DFT results

According to r2SCAN meta-GGA, barium rhodium niobium oxide (Ba$_{4}$Rh$_{3}$NbO$_{12}$) (R$\bar{3}$m, rhombohedral) has a lightness (L*) of 51, a CIE a* of -1, a b* of -6 and a C*$_{ab}$ of 6.